trigonal nickel iridium fluoride (NiIrF6) (No. 163) by r2SCAN+U -> shear modulus G 32.6 GPa, tensile modulus 83.1 GPa, Poisson's ratio ν 0.28, theoretical density 6.39 g/cm3, incompressibility K 60.5 GPa, universal anisotropic index 0.72
tetragonal niobium sulfide (Nb21S8) (No. 87) by r²SCAN -> shear modulus G 82.5 GPa, tensile modulus 216 GPa, Poisson's ratio ν 0.31, theoretical density 7.67 g/cm3, incompressibility K 192 GPa, universal anisotropic index 0.08
triclinic barium neodymium molybdenum oxide (Ba2NdMoO6) (No. 2) by r2SCAN+U -> shear modulus G 43.7 GPa, tensile modulus 118 GPa, Poisson's ratio ν 0.35, theoretical density 6.47 g/cm3, incompressibility K 134 GPa, universal anisotropic index 1.9
tetragonal barium neodymium manganese oxide (BaNd2Mn2O7) (No. 139) by r2SCAN+U -> shear modulus G 78.4 GPa, tensile modulus 202 GPa, Poisson's ratio ν 0.29, theoretical density 6.85 g/cm3, incompressibility K 158 GPa, universal anisotropic index 0.13
orthorhombic bismuth orthoniobate by r²SCAN -> shear modulus G 34.8 GPa, tensile modulus 92.2 GPa, Poisson's ratio ν 0.33, theoretical density 7.24 g/cm3, incompressibility K 88.3 GPa, universal anisotropic index 0.91 [experiment: BiNbO4 (phase not stated): density 7.297 g/cm³ (from XRD lattice parameters)]
rhombohedral ordered Sr0.75Ca0.25Al2 (No. 160) by r²SCAN -> shear modulus G 41.4 GPa, tensile modulus 98.8 GPa, Poisson's ratio ν 0.19, theoretical density 3.13 g/cm3, incompressibility K 53.6 GPa, universal anisotropic index 0.00
FeHf8Te6 (Pmmn) by r²SCAN -> shear modulus G 40.0 GPa, tensile modulus 99.7 GPa, Poisson's ratio ν 0.25, theoretical density 9.95 g/cm3, incompressibility K 65.2 GPa, universal anisotropic index 0.23
rhombohedral zinc indium aluminum oxide (Zn3InAlO6) (No. 160) by r²SCAN -> shear modulus G 56.6 GPa, tensile modulus 153 GPa, Poisson's ratio ν 0.35, theoretical density 5.73 g/cm3, incompressibility K 171 GPa, universal anisotropic index 0.19